bare alpha-Al$_2$O$_3$ (0001), surface O atom (bonded to 2 Al, and to Ge of the adsorbate; 0.1 Å above the adsorbate-free surface's top heavy atom) beside reacted GeCl4 (split into Cl3Ge (on Al and O) and Cl (on Al)), surface coverage 0.73 nm⁻² by r2SCAN ΔSCF on r2SCAN+rVV10 geometries (remark: its lab check passed, but had no case like this; other products may be lower) → binding energy E$_b$ of the oxygen 1s level with respect to the vacuum level of the surface without adsorbates (calibrated to one measured line) 537.31 eV, O 1s BE shift from the substrate signal 1.97 eV, initial-state contribution to the O 1s core-level shift relative to the substrate peak 2.16 eV, O 1s final-state shift vs. the substrate line -0.19 eV
amorphous SiO2 with 4.1 F per nm², surface O atom (bonded to Si, and to Hf of the adsorbate; 0.1 Å below the adsorbate-free surface's top heavy atom) beside reacted Hf(OMe)4 (split into C3H9HfO3 (on O) and CH3O (on Si)), coverage 0.69 per nm² by HSE06 ΔSCF on r2SCAN+rVV10 geometries (remark: its lab check passed, but had no case like this; one small patch, and a learned potential made the glass; the surface is metastable, as it has a lower form; other products may be lower) → binding energy E$_b$ of the oxygen 1s level with respect to the vacuum level of the surface without adsorbates (calibrated to one measured line) 537.08 eV, O 1s BE shift from the substrate signal -1.72 eV